orthorhombic PbZr₄C₂ [Cmcm, orthorhombic]; r²SCAN+rVV10; net moment: 0.0 μB/atom